According to r2SCAN, a Hf self-interstitial in monoclinic HfO2 (charge +2) (remark: such values missed their lab check, which had only other elements; the frozen core may make Hf's shifts 10 to 20% too large) has an initial-state Hf 4f core-level shift ΔEB with respect to the perfect crystal for the atom at 0.0 Å from the defect centre of -0.84 eV, an initial-state Hf 4f core-level shift ΔEB with respect to the perfect crystal for the atom at 2.5 Å from the defect centre of -0.32 eV, an initial-state Hf 4f core-level shift ΔEB with respect to the perfect crystal for the atom at 2.8 Å from the defect centre of 0.10 eV, an initial-state Hf 4f core-level shift ΔEB with respect to the perfect crystal for the atom at 2.9 Å from the defect centre of 0.21 eV, an initial-state Hf 4f core-level shift ΔEB with respect to the perfect crystal for the atom at 3.0 Å from the defect centre of 0.25 eV and a Hf 4f binding energy shift from the defect-free crystal in the initial-state approximation, for one atom 3.2 Å from the defect centre (lower value of 2 site types at this distance) of 0.31 eV.
At the r2SCAN level, an oxygen divacancy in HfZrO4 (#7) (polar orthorhombic phase, Hf and Zr in alternate (001) planes, charge 0, on the O site with 2 Hf at 2.12 to 2.24 Å and 2 Zr at 2.15 to 2.26 Å) (remark: such values missed their lab check, which had only other elements; the frozen core may make Hf's shifts 10 to 20% too large) shows an initial-state Hf 4f core-level shift ΔEB with respect to the perfect crystal for the atom at 1.7 Å from the defect centre of -0.30 eV, an initial-state Hf 4f core-level shift ΔEB with respect to the perfect crystal for the atom at 3.1 Å from the defect centre of -0.23 eV and an initial-state Hf 4f core-level shift ΔEB with respect to the perfect crystal for the atom at 3.2 Å from the defect centre of -0.07 eV.
According to r2SCAN, Al substituting for Si in HfSiO4 (#141) (charge -1) (remark: such values missed their lab check, which had only other elements; the frozen core may make Hf's shifts 10 to 20% too large) has a Hf 4f ΔBE (initial state, defective minus perfect crystal, 2-atom average at 3.0 Å from the defect center) of -0.52 eV and a Hf 4f ΔBE (initial state, defective minus perfect crystal, 2-atom average at 3.6 Å from the defect center) of -0.49 eV.